DFT results

We ran r²SCAN on tetragonal AgPdPtF<sub>6</sub> [P4<sub>2</sub>nm] and found that its slope of E<sub>g</sub> versus pressure is -7.3 meV/GPa, its computed change in band gap per unit volumetric strain is 0.34 eV, its computed V(∂E<sub>g</sub>^dir/∂V) is 0.29 eV, its log-log slope of magnetic moment versus volume is -4.43 and its bulk modulus (K) is 47.1 GPa.
We ran r2SCAN+rVV10 on C4H10AuO2PSe2 [Iba2] and found that its slope of E<sub>g</sub> versus pressure is -213 meV/GPa, its computed change in band gap per unit volumetric strain is 2.69 eV, its computed V(∂E<sub>g</sub>^dir/∂V) is 2.69 eV and its bulk modulus (K) is 12.6 GPa.